Calculated properties

DFT-PBEsol run on orthorhombic Bi₂Hf (space group Pnma, No. 62) finished: density of states within about 0.4 eV of the Fermi energy = 0.337 states/eV per atom
DFT (r2SCAN) run on triclinic ClCuI (space group P1, No. 1), P1-type order, 50% pairs of dissimilar atoms finished: density of states within about 0.4 eV of the Fermi energy = 0.502 states/eV per atom
DFT (r2SCAN) run on hexagonal Mn₅Si₃ (space group P6₃/mcm, No. 193), +1% biaxial strain parallel to (0001) (remark: doubtful: the average over energy may be far from the value at the Fermi level itself, and can even change the other way) finished: density of states within about 0.4 eV of the Fermi energy = 0.945 states/eV per atom
WC run on rhombohedral CrS₂Sn (space group R3̄m, No. 166), parallel spin configuration finished: density of states within about 0.4 eV of the Fermi energy = 0.484 states/eV per atom, degree of spin polarisation around E_F = 71.00 %, highest spin magnetic moment among all atomic sites = 2.522 μB
DFT-PBEsol run on tetragonal Cu₂Pt₉Ti (space group P4/mmm, No. 123) finished: density of states within about 0.4 eV of the Fermi energy = 0.879 states/eV per atom
hybrid DFT (HSE06) run on orthorhombic iron distannide (FeSn₂) (space group Fddd, No. 70), FM finished: density of states within about 0.4 eV of the Fermi energy = 0.333 states/eV per atom, degree of spin polarisation around E_F = -1.83 %, highest spin magnetic moment among all atomic sites = 2.969 μB [experimental value: FeSn2 (tetragonal, I4/mcm): ordered moment 1.6 μB (for Fe, neutron diffraction)]
DFT (r2SCAN) run on rhombohedral CaO₈Pd₄ (space group R3̄m, No. 166), -3% biaxial strain parallel to (0001) (remark: doubtful: the average over energy may be far from the value at the Fermi level itself, and can even change the other way) finished: density of states within about 0.4 eV of the Fermi energy = 0.797 states/eV per atom
DFT (r2SCAN) run on PdPtAu7 (space group P-31m) finished: density of states within about 0.4 eV of the Fermi energy = 0.372 states/eV per atom